{"formula": "Si(111), with one H on each top Si atom, after 5.2 exchanges per nm² of H for Cl", "case": "one impact of a neutral 25 eV Ar atom, incident along the normal, on a line that passes 1.16 Å from Cl 2.0 Å above the top and 1.16 Å from Si 0.1 Å below the top, slab at 0 K, at the moment of the greatest force on the projectile", "xc": "r2SCAN+rVV10 on r2SCAN geometries", "remark": "not checked against measurements; one trajectory, not a mean", "potential energy V (zero for the slab at rest with the projectile far away) [eV]": 7.94}